Computed values

Crystal & Symmetry & Case & Method & Result \\
\hline
KCd3InTe5 & P213 & - & hybrid DFT (HSE06) & net magnetic moment μ 0.00 μ_B/atom \\
Zr4O7(O2) & P1 & - & r²SCAN with independent particles and G0W0's gap, at 230 nm & refractive-index anisotropy Δn at 230 nm (when below the direct energy gap) 0.118; sub-direct-gap refractive index n(230 nm) 2.52 \\
Sc2N & R-3m & - & linear response in r²SCAN & electron-phonon coupling constant 0.38 \\
Ag$_{2}$ZnSiO$_{4}$ & Pc & carriers: electrons & hybrid DFT (HSE06) & smallest principal electron effective mass (HSE06) 0.33 m0; HSE06 electron effective mass along the heaviest direction 0.43 m0; m*$_{DOS}$,e (HSE06) 0.37 m0; assured DOS mass m$_{d}$* for electrons from HSE06 0.37 m0; electron complexity factor (HSE06) 1; assured HSE06 conduction-band complexity factor 1 \\
barium indium antimonide (Ba$_{5}$In$_{4}$Sb$_{6}$) & Pmmn & - & hybrid DFT (HSE06) & theoretical bandgap energy 0.74 eV \\
OsGaAl & Fdd2 & - & QSGW & QSGW direct band gap 1.51 eV \\
Mg$_{2}$AsI$_{6}$Br & C2/m & - & an independent-particle absorption spectrum (r²SCAN, shifted to HSE06's gap) & theoretical blueshift of the optical absorption onset from the electronic band gap 0.01 eV; refractive-index anisotropy at 589 nm 0.225; index of refraction n for 589 nm light 2.37 \\
calcium manganese oxide (CaMn$_{4}$O$_{5}$) & I4/m & - & r²SCAN+U, Reuss's bound at 300 K & K$_{R}$ (300 K, r2SCAN+U) 140.2 GPa \\